DFT results

Formula, Symmetry, System, Functional, Remark, Result, experiment
β-PbO, Pbcm, -, r²SCAN+rVV10, -, median of the optical transition energies 5.285 eV, -
La₄FeCuCo₂Ge₈, No. 8, at 7.5 GPa, hybrid DFT (HSE06), -, computed Eg 0.0 eV, -
BaAg₂GaSe₄, No. 121, -, r²SCAN+SOC, -, DOS near EF (about ±0.2 eV) 0.380 states/eV per atom, -
Hg5Cd2Te7, R-3m, -, DFT-PBEsol, -, volume 27 Å^3/atom, -
Fe₃In₄, No. 12, -, DFT-PBEsol, -, DOS near EF (about ±0.4 eV) 0.830 states/eV per atom; largest atomic spin magnetic moment 2.135 Bohr magnetons, -
Ba4BiI5, Immm, +1.12% shear strain between [010] and [001], DFT-PBEsol, -, electron band mass 0.39 m0, -
V₅Ge₃, No. 193, -1% uniaxial strain along [1-100], DFT-PBEsol, -, DOS near EF (about ±0.4 eV) 0.965 states/eV per atom; spin polarization P close to the Fermi level 1.38 %; largest atomic spin magnetic moment 0.380 Bohr magnetons; E_strain 0.292 meV per atom; uniaxial tensile stress (negative in compression) -1.402 GPa, -
Ba₃Sr₂CaO₆, No. 5, -, rigid-ion Morse (force field), -, volume 18 Å^3/atom, -
Ti₂Rh, No. 139, +3% uniaxial strain along [001], DFT-PBEsol, -, computed Eg 0.0 eV, "unstrained Ti2Rh (phase not stated): band gap = 0 eV (a metal, no gap)"
Ge₄Se₃Te, No. 6, -, DD-r²SCANH, -, computed Eg^dir 1.240 eV, -
Y₂Ru₃Cu, No. 166, -, DFT (LDA), -, DOS near EF (about ±0.2 eV) 1.079 states/eV per atom, -
titanium dichloride, No. 42, +1% biaxial strain in the (010) plane, r²SCAN+rVV10, -, hole conductivity effective mass (directional harmonic mean) 1.311 m0; E_strain 1.811 meV per atom; ⟨σ∥⟩ (tension positive) 1.700 GPa, -
GaAl₃P₂Sb₂, No. 38, -, PET-MAD-S 1.6 (machine-learned potential), without LO-TO splitting, highest-frequency Γ mode without LO–TO splitting 384 cm^-1, -
BaAgP, No. 194, -, DFT (LDA), -, ΔEf -0.8 eV per atom, -
Co2PtPd8, C2/m, -, MACE-MPA-0 (machine-learned potential), -, wavenumber of the lowest-lying optical phonon at the Brillouin zone centre (negative if imaginary) 88.60 cm^-1, -
Nb₂Pt₂Se₅Te₃, No. 156, -, hybrid DFT (HSE06), doubtful: it includes the strain energy of another functional's geometry, ΔEf -0.5 eV per atom, -
Y₂MoCo₂, No. 71, -, PET-OMat-S (machine-learned potential), without LO-TO splitting, highest-frequency Γ mode without LO–TO splitting 213 cm^-1, -
lanthanum phosphide, No. 225, on the lattice of AmP, DFT-PBEsol, without LO-TO splitting, highest-frequency Γ mode without LO–TO splitting 244 cm^-1, -
YVO₃, No. 221, -, DFT (r2SCAN), doubtful; without LO-TO splitting, highest-frequency Γ mode without LO–TO splitting 725 cm^-1, -
TiCo2NiSi5, P3m1, -, MACE-MPA-0 (machine-learned potential), without LO-TO splitting, highest-frequency Γ mode without LO–TO splitting 356 cm^-1, -
In₅GaTe₈, No. 82, at 1 GPa, DFT (r2SCAN), -, (V − V0)/V0 -3.241 %, -
WCo₄NiSi₉, No. 160, "-3.6% uniaxial strain along [1-100], other dimensions held", DFT-PBEsol, -, computed Eg 0.0 eV, -
Al₃N₂As, No. 155, -, hybrid DFT (HSE06), -, computed Eg 2.6 eV, -
Ta₂TiSiC₄, No. 156, P3m1 order with 20% unlike pairs, HSEsol, -, DOS near EF (about ±0.4 eV) 0.212 states/eV per atom, -
HfPt₂P₂, No. 164, -, PET-OMat-S (machine-learned potential), without LO-TO splitting, highest-frequency Γ mode without LO–TO splitting 320 cm^-1, -
MgZrAu, No. 129, -, PET-OMat-S (machine-learned potential), -, volume 21 Å^3/atom, -
Ni₂AgPb, No. 123, -, WC, -, computed Eg 0.0 eV, -
Zr₃Se₂, No. 139, -, rVV10, -, volume 23 Å^3/atom, -
Li₂SrGeS₃Se, No. 8, -, DFT-PBEsol, -, ΔEf -1.2 eV per atom, -
CaAg₂Ge₂, No. 139, +4.5% biaxial strain in the (001) plane, SCAN, -, DOS near EF (about ±0.2 eV) 0.300 states/eV per atom, -
HfTa2C, Cmmm, Cmmm order with 44% unlike pairs, SevenNet-l3i5 (machine-learned potential), -, volume 16 Å^3/atom, -
nickel selenite, No. 62, -4.5% biaxial strain in the (001) plane, PBEsol+DMFT, not the ground state, maximum dynamically screened moment of a d shell in the paramagnetic state 1.879 Bohr magnetons; maximum short-time (τ = 0) d-shell moment 1.913 Bohr magnetons, -